With one-shot HSE06 on r2SCAN+rVV10 orbitals and geometries, we obtain for an m-Hf₀.₅Zr₀.₅O₂ (1̄11) slab in vacuum (P21/c, 6 cation layers) (Hf and Zr in alternate planes, bare, doped with 1 Ta for Hf and 1 N for O per 44 Å² cell, dopants in the middle layers) (remark: not checked against measurements) an E_sol relative to monoclinic TaON (taken up) and monoclinic HfO₂ (given off) of 0.498 eV per Ta.